compound, space group, case, theory, remark, result
diffusion of the pair of substitutional Zn and a vacancy on Ru sites along the Σ3 (112)[1-10] symmetric tilt grain boundary in CsCl-type RuAl, -, -, DFT (PBEsol), not checked against measurements; a path might leave an antisite behind, "migration barrier (along [11-1]) 3.18 eV; migration barrier in the easiest direction minus the bulk's 0.06 eV; migration barrier in the easiest direction minus the bulk's, plus the segregation energy -0.60 eV"
Ti3SiC2, P63/mmc, "Ag migration by the vacancy mechanism, on Si's site, paired with a vacancy of Si", r2SCAN meta-GGA, not checked against measurements; activation energies built on it missed their lab check, migration barrier (within the (001) plane) 0.64 eV; top of the highest hop in which the guest moves (above the lowest guest-vacancy pair) 0.47 eV
cubic HfN (hafnium nitride), Fm3̄m, "vacancy-mediated migration of Pd, on the N sublattice, in a pair with one N vacancy", RPBE on r2SCAN geometries, not checked against measurements; activation energies built on it missed their lab check, migration barrier (in all three dimensions) 3.02 eV; top of the highest hop in which the guest moves (above the lowest guest-vacancy pair) 2.70 eV
diffusion of the interstitial Cl along the Σ7 (21-30) twin boundary in WC-type TaN, -, -, r2SCAN meta-GGA, not checked against measurements; a path might leave an antisite behind, migration barrier (along [4-510]) 6.89 eV
NiSi2, Fm-3m, Ti migration by the interstitial mechanism, PBEsol on r2SCAN geometries, not checked against measurements; a lower path may be missing, migration barrier (in all three dimensions) 4.85 eV; solution energy at the highest saddle (against bulk Ti) 4.12 eV
MgO (magnesium oxide), -, "vacancy-mediated Li diffusion on the Mg sublattice, path: the lowest for long-range travel, charge -3", r2SCAN meta-GGA, the pair may not be bound; not checked against measurements, migration barrier 1.45 eV
the W adatom on Si-terminated C11b WSi2(101), -, "ideal cut, lowest-energy termination", r2SCAN meta-GGA, this method missed its lab check on pure metals' adatoms; a lower path may exist; uses lower magnetic states in which it wasn't relaxed; this ideal face wouldn't be stable in equilibrium, migration barrier (across [010]) 1.96 eV
hexagonal Pd₂Si (palladium silicide), P6̄2m, "vacancy-mediated migration of Ir, on the Pd sublattice, in a pair with one Pd vacancy", PBEsol on r2SCAN geometries, not checked against measurements; activation energies built on it missed their lab check, migration barrier (along [001]) 1.51 eV; upper bound on the migration barrier (in all three dimensions) 1.95 eV; top of the highest hop in which the guest moves (above the lowest guest-vacancy pair) 1.51 eV